Simulation summary

compound	space group	case	theory	remark	result	observed
ordered Hf0.5Zr0.5SiO4	Pm	neutral O self-interstitial, supercell size: 24 atoms, reference: pure elements	DFT-PBEsol	doubtful: it includes the strain energy of another functional's geometry	defect formation energy 1.13 eV	-
CdS3Zn2(100) surface	Cmc21	slab thickness = 5.9 Å	DFT-PBE	-	EA 3.82 eV	-
ordered BiSbSe0.5Te2.5	Cm	two-dimensional crystal, 2 monolayers	HSE06@PBE	-	calculated direct gap E_g,dir 0.668 eV	-
ordered Ga0.375Al0.625As	P3m1	Ge at the Ga position (site 2 of 3), 1 in every 9 substituted	MS2	doubtful	total spin moment per cell 0.242 μB; largest on-site spin moment 0.027 μB	-
AlCdInO4	R3m	Ga at the Al position, 1 in every 4 substituted	DFT-PBE	-	substitution energy E_sub 2.66 eV	-
Co2Ni3	Immm	-	PET-OMat-S (machine-learned potential)	-	bulk elastic modulus 186 GPa	-
CuI	P3m1	sheet, 2 layers	r²SCAN+D3(BJ)	-	EA 2.52 eV	CuI (F-43m): electron affinity 3 eV
hexagonal nickel(II) telluride(11-20) surface	-	slab thickness = 4.0 Å	DFT-PBEsol	-	E_surf 0.50 J m⁻²	-
IrPd	P4/mmm	-	MACE-MPA-0 (machine-learned potential)	-	elastic stiffness constant C44 143.6 GPa; Poisson's ratio ν_H in the Hill approximation 0.315; longitudinal wave velocity of the polycrystalline aggregate 4.915 km s⁻¹; polycrystalline shear wave velocity 2.554 km s⁻¹; θ_D^el 347.4 K	-
ordered Hf0.25Ti0.75O2	Cm	Nb at the Ti position (11-fold site), 16.7% Nb doping	DFT-PBE	doubtful: the moment doesn't fit the electron count, so bands are partly filled on this k-mesh	total spin moment per cell 0.556 μB; largest on-site spin moment 0.142 μB	-
cubic nickel(II) oxide(001) surface	-	slab thickness = 6.3 Å	DFT-PBE	not the ground state	electronic DOS in a window of about ±0.2 eV centered on the Fermi energy 0.832 states/eV per atom; spin polarization P close to the Fermi level -13.90 %; largest on-site spin moment 1.331 μB	-
AlAs3In2(100) surface	I-4m2	slab thickness = 8.4 Å	DFT (r2SCAN)	-	calculated energy gap 1.37 eV	-